With LDA, we obtain for ZrAgZnC2 (space group I-4m2) ((001) plane strained biaxially by -2.4%) a density of states within about 0.2 eV of the Fermi level of 0.452 states/eV per atom.